Calculated properties

formula & space group & case & method & Curie-Weiss temperature by the fit to orders in HSE06 [K] \\
\hline
Mo₂AlFeNa₂O₁₀ & P6̄m2, hexagonal & transition: Néel & HSE06 fit to orders & -1237 \\